First-principles data

According to r2SCAN, Cu_Ni in a-Ni50Zr50 (averaged over the different sites) (remark: this method missed its lab check; a learned potential made the glass; only 1 site gave a value; sites were chosen for an easy hop of the host's atom) has an activation energy of the vacancy hop relative to Ni's own (barrier difference less binding) of -0.03 eV.